{"compound": "Ca2(PO4)I", "space_group": "Pbcm, #57", "method": "r²SCAN", "volume [Å³/atom]": 15.5}